At the revPBE level, the (100) surface of ZrTiN2 [Pmmn] (6.2 Å film) (remark: doubtful: it includes the strain energy of another functional's geometry) shows a surface energy σ of 2.34 J/m². According to DFT (PBE), a neutral F interstitial in RbKRhF6 [F-43m] (36-atom cell) (remark: doubtful) has an average DOS within approximately ±0.4 eV of the Fermi level of 0.460 states/eV per atom and a spin polarization near the Fermi level of -75.41 %. At the DFT (PBE) level, the (100) surface of Ru5Ni [Pmn21] (6.8 Å film) shows a surface energy σ of 3.03 J/m². At the vdW-DF2 level, the (11-20) surface of TiCoNi2Al2 [P3m1] (6.2 Å film) (remark: doubtful: it includes the strain energy of another functional's geometry) shows a surface energy σ of 1.55 J/m². According to DFT (PBEsol), the (001) surface of C49-TiSi2 (8.9 Å slab) (remark: doubtful) has an average DOS within approximately ±0.2 eV of the Fermi level of 0.356 states/eV per atom. According to hybrid DFT (HSE06), a neutral missing H atom (site 3 of 3) in Ba2H6CoO6 [P21/c] (30 atoms per supercell) has a calculated energy gap between occupied and unoccupied states of 3.175 eV, a total magnetization of the cell of 5 Bohr magnetons and a maximum site-projected spin moment of 2.837 Bohr magnetons. According to MACE-MPA-0 (machine-learned potential), the (110) surface of Fe2CoNiB2 [Fmm2] (5.4 Å film) has a surface energy σ of 2.67 J/m². According to PET-OMAD-S (machine-learned potential), WMoP3As [Cm] has a polycrystalline shear modulus in the Voigt-Reuss-Hill approximation of 102.8 GPa, a Young's modulus (Voigt–Reuss–Hill average) of 257.6 GPa and a Poisson's ratio ν_H in the Hill approximation of 0.253.